First-principles data

CsLiSeO4 (F-43m) was studied in AM05, where its VRH Poisson's ratio equals 0.316, its isotropic aggregate VP equals 3.868 km s⁻¹, its transverse acoustic velocity vT in polycrystalline form equals 2.005 km s⁻¹ and its Debye temperature derived from elastic moduli equals 246.8 K.
Within OFR2, GeV3C3Sn (Amm2) is found to have a density of states N(E) averaged over approximately EF ± 0.2 eV of 0.624 states/eV per atom.
Within DFT (PBEsol), YRh2Al2 (Fmmm) is found to have an atomic volume of 18 Å3/atom.
Cd2STe (R3m) was studied in DFT (PBEsol) (remark: without LO-TO splitting), where its top zone-centre optical mode equals 282 cm^-1.
Zr2Ti2GeSi (P4mm) (+1% biaxial strain in the (001) plane) was studied in OFR2, where its density of states N(E) averaged over approximately EF ± 0.2 eV equals 0.863 states/eV per atom, its E_strain equals 2.757 meV/atom and its half-trace of the in-plane stress tensor (compression negative) equals 2.586 GPa.
Within DFT (PBEsol), Fr2Cs3RbH6 (Cm) is found to have an atomic volume of 30 Å3/atom.
CaAuSi (P-6m2) was studied in rev-vdW-DF2, where its E_form equals -0.7 eV per atom.
Within DFT (PBEsol), Ti4Al3 (P6/mmm) ([1-100]–[0001] shear strain: +1.5%) (remark: without LO-TO splitting) is found to have a top zone-centre optical mode of 500 cm^-1.